First-principles data

AgSi (P21/m)
functional: r²SCAN+D3(BJ)
electronic density of states near the Fermi level (within about 0.2 eV): 0.231 states/eV per atom
average band velocity magnitude at E_F: 9.480 10⁵ m/s

BaZrN2 (barium zirconium nitride) (P4/nmm)
functional: DFT (PBEsol)
stiffness matrix element C33: 138.3 GPa
stiffness matrix element C44: 33.85 GPa
Poisson's ratio (Voigt–Reuss–Hill average): 0.336
polycrystalline longitudinal sound velocity: 5.227 km/s
transverse sound velocity v_t of the polycrystalline aggregate: 2.597 km/s
θ_D^el: 332.3 K